First-principles data

Calculations on an In atom (neighbours O at 2.06, 2.07, 2.23 and 2.26 Å; nearest metal In at 2.89 Å; 2.14 Å from the defect) with the most spin in its sphere at an O vacancy (charge +1; the missing O was bonded to 3 In; nearest metals In at 2.1 Å, In at 2.1 Å, In at 2.5 Å, Zn at 2.9 Å and In at 3.3 Å) in amorphous In-Ga-Zn-O (In:Ga:Zn = 4:2:3) with DFT-r2SCAN (remark: a learned potential made the glass; it may ionize in a larger cell; this form is never the stable one in HSE06) yield a s-projected atomic spin population (PAW sphere) of 0.061 electrons, an atomic p spin population (PAW sphere) of 0.026 electrons and a nd↑ − nd↓ in the atom's PAW sphere of 0.013 electrons.
With ωB97M-V/C-PCM//B3LYP-D4, we obtain for hydrolytic Si–N scission by liquid H2O in a Si(NHSiH₃)F₂-NHSiH₃ cluster representing silicon nitride (in neat water with 3 additional explicit waters, associative route) (remark: this method missed its lab check; in ωB97M-V/SMD it lies below a neighboring minimum, so is no barrier from that side) a TS2 free energy referenced to the free reactants (H-transfer step, T = 25 °C) of 36.6 kJ mol⁻¹ and a Gibbs free energy change at 25 °C from the isolated reactants to the third transition state (transfer of hydrogen) of 39.5 kJ mol⁻¹.
With r2SCAN+rVV10, we obtain for bis(cyclopentadienyl)ruthenium adsorbed on bare NiAl(110) (0.92 nm² cell) (remark: not checked against measurements) a molecular ΔE_ads (negative for binding) of -0.65 eV.
Calculations on a Si atom (in BrSi; bonded to Br, and to 3 Ru of the surface) of reacted SiBr4 (split into BrSi (on Ru) and 3 × Br (on Ru)) on bare Ru(0001) slab (coverage 0.99 × 10¹⁴ cm⁻²) with r2SCAN ΔSCF on r2SCAN+rVV10 geometries (remark: its lab check passed, but had no case like this; other products may be lower) yield a Si 2p3/2 core-level binding energy (CLBE, Fermi-level reference, aligned to one measured peak) of 99.25 eV.
With HSE06-D3//r2SCAN+rVV10, we obtain for SiMe2(NMe2)2 adsorbed on bare bixbyite In2O3(111) (molecular adsorbate, areal density 0.56 nm⁻²) (remark: not checked against measurements) an adsorbate binding energy Eb (more negative = stronger binding) of -1.82 eV.
With HISS, we obtain for antisite N on the Ga sublattice in wurtzite gallium nitride (P6₃mc) (total magnetic moment 1 μB for q = +3 and 0 μB for q = +2) (remark: such values missed their lab check) an emission bandwidth at 0 K for electron capture by a center of charge +3 of 0.45 eV.
With HSE06 ΔSCF on r2SCAN geometries, we obtain for a vacancy of Ga in CuAu-I ordered InGaAs2 (P-4m2) (In and Ga in alternate (001) planes (the real alloy is mostly random), charge -3, atom: In with 4 As at 2.59 to 2.66 Å, 4.1 Å from the defect) (remark: such values missed their lab check, which had only other elements; one k-point can split like atoms by about 0.3 eV) a ΔBE(In 3d) vs. defect-free bulk of -0.76 eV.
With harmonic transition-state theory on RPBE//rev-vdW-DF2, we obtain for the dissociation of adsorbed W(OH)Cl₄ into adsorbed WOCl₄ and H on W(110) a log10 of the forward rate coefficient in s⁻¹ at 200 °C of 7.3, a log10 of the forward rate coefficient in s⁻¹ at 300 °C of 8.3, a log10 of the forward rate coefficient in s⁻¹ at 400 °C of 9.1 and a log10 of the reverse rate constant in s⁻¹ at 300 °C, per site at unit coverages of 1.1.
With r2SCAN+rVV10, we obtain for a C atom (bonded to 3 H and C) of gaseous butanol (BuOH) (isolated molecule) a bond distance R(C–H) of 1.09 Å and a C–C bond length of 1.52 Å.
Calculations on the In_Cu defect 5.4 Å below the Cu(100) surface with rev-vdW-DF2 yield a signed vertical distance of In above the clean slab's top atoms of -5.28 Å, an In displacement from the ideal lattice site of 0.08 Å, a minimum In–Cu interatomic distance of 2.61 Å, an In Bader charge of 0.37 e and a Δr_max (host atoms) of 0.18 Å.
With r2SCAN+rVV10, we obtain for an inhibitor layer of ethanol (bound by EtOH + OH* → C2H5O* + H2O) on a-HfO₂ with a surface OH coverage of 6.7 per nm² (0.8 molecules per nm² in a 1.19 nm² surface cell) (remark: one patch of a glass that a learned potential made) a slab E_HOMO (vacuum level = 0) of -5.70 eV and an E_LUMO of the slab relative to E_vac of -1.41 eV.
With r2SCAN with spin–orbit coupling + Boltzmann transport with a constant mean free path, we obtain for Sr₅Sn₃ (I4/mcm) (geometry optimized at the r²SCAN level) (remark: the same calculation in r2SCAN missed its lab check; the structure isn't fully relaxed; its Fermi surface is small, so slight doping could change this greatly; a component's sign depends on the scattering that is assumed) an ordinary RH at 295 K (H ∥ a, low-field limit, negative if electron-like) of -100 ×10⁻¹⁰ m³/C, a low-field ordinary RH (295 K, H ∥ c) of -47.3 ×10⁻¹⁰ m³/C and an orientation-averaged normal Hall coefficient at 295 K (low field, negative for n-type conduction) of -82.7 ×10⁻¹⁰ m³/C.